r2SCAN+rVV10 run on yttrium arsenide Y3As2 [Pnma] finished: worst-axis ρ_0λ = 92.6 ×10⁻¹⁶ Ω m²